Q: What does DFT-r2SCAN give for a Ga atom (bonded to 4 O at 1.81 to 1.89 Å) in a-GaZnO (Ga:Zn = 1:2) (non-defective cell, melt-quench realization 3) (remark: such values missed their lab check; a learned potential made the glass)?
A: The quadrupole coupling C_Q of ⁷¹Ga is -18.5 MHz and the field-gradient asymmetry η is 0.51.

Task: estimate the HSE06 on r2SCAN geometries result for a Ga atom (bonded to 4 O at 1.80 to 1.87 Å) in amorphous form of Ga2O3 (non-defective cell, melt-quench realization 7) (remark: such values missed their lab check; a learned potential made the glass).
Answer: quadrupole coupling C_Q of ⁷¹Ga 15.8 MHz

Task: estimate the HSE06 on r2SCAN geometries result for a Ga atom (bonded to 4 O at 1.80 to 1.88 Å) (the higher in coupling of 2 such) in a-GaZnO (Ga:Zn = 2:1) (non-defective cell, melt-quench realization 4) (remark: such values missed their lab check; a learned potential made the glass).
Answer: quadrupole coupling C_Q of ⁷¹Ga 12.3 MHz

Q: What does HSE06 on r2SCAN geometries give for a Ga atom (bonded to 5 O; 3.84 Å from the defect) at an O vacancy holding one H (charge -1; as H on metal; the missing O was bonded to 1 In, 1 Ga and 1 Zn; nearest metals In at 1.8 Å, Zn at 2.1 Å, Ga at 2.3 Å, In at 3.2 Å and In at 3.3 Å) in In-Ga-Zn oxide (amorphous, 2:3:1 metal atomic ratio) (remark: such values missed their lab check; a learned potential made the glass; it may ionize in a larger cell; metals trap two of the electrons, and in HSE06 such forms are almost never as stable as charge +1; includes a lasting rearrangement of the glass)?
A: The quadrupole coupling C_Q of ⁷¹Ga is -12.3 MHz.

Q: What does HSE06 on r2SCAN geometries give for a Ga atom (with a share of the trapped electrons; neighbours O at 1.85, 1.89 and 1.92 Å; nearest metal Ga at 2.49 Å; 1.52 Å from the defect) at an O vacancy (charge 0; the missing O was bonded to 3 Ga; nearest metals Ga at 1.5 Å, Ga at 1.5 Å, Ga at 2.0 Å, Ga at 3.2 Å and Zn at 3.3 Å) in a-GaZnO (Ga:Zn = 5:1) (remark: such values missed their lab check; a learned potential made the glass; the sign means little, as η is near 1)?
A: The quadrupole coupling C_Q of ⁷¹Ga is -17.8 MHz and the field-gradient asymmetry η is 0.98.

Q: What does HSE06 on r2SCAN geometries give for a Ga atom (bonded to 5 O; 3.25 Å from the defect) at an O vacancy holding two H (charge 0; as two H on metals; the missing O was bonded to 3 Ga; nearest metals Ga at 1.9 Å, Ga at 2.3 Å, Ga at 2.7 Å, Ga at 3.0 Å and Ga at 3.3 Å) in a-InGaO (In:Ga = 1:2) (remark: such values missed their lab check; a learned potential made the glass; includes a lasting rearrangement of the glass)?
A: The quadrupole coupling C_Q of ⁷¹Ga is 11.7 MHz.

Q: What does HSE06 on r2SCAN geometries give for a Ga atom (bonded to 4 O; to 5 O without the defect; 3.85 Å from the defect) at an O vacancy holding one H (charge -1; as H on metal; the missing O was bonded to 3 Ga; nearest metals Ga at 2.0 Å, Ga at 2.2 Å, Ga at 2.2 Å, Ga at 3.4 Å and In at 3.5 Å) in a-InGaO (In:Ga = 1:5) (remark: such values missed their lab check; a learned potential made the glass; it may ionize in a larger cell; metals trap two of the electrons, and in HSE06 such forms are almost never as stable as charge +1)?
A: The quadrupole coupling C_Q of ⁷¹Ga is 30.6 MHz.

Q: What does HSE06 on r2SCAN geometries give for a Ga atom (bonded to 5 O at 1.81 to 2.09 Å) in amorphous In-Ga-Zn oxide (In:Ga:Zn = 3:2:1) (defect-free, quenched sample 4) (remark: such values missed their lab check; a learned potential made the glass)?
A: The quadrupole coupling C_Q of ⁷¹Ga is -26.9 MHz.